Computed values

Within r2SCAN on HSE06 geometries, a Mg–S defect pair (Mg_Al–S_N) in aluminum nitride (AlN) (charge +1, spin 1/2, about Cs symmetry, nucleus: N with 3 Al at 1.90 to 1.96 Å and 1 Mg at 2.12 Å, with the most spin) (remark: in a test radical the isotropic part was over 25% off the all-electron value) is found to have an isotropic ¹⁴N hfcc of 34.8 MHz and a ¹⁴N anisotropic hyperfine constant b (A∥ = a + 2b) of 29.9 MHz.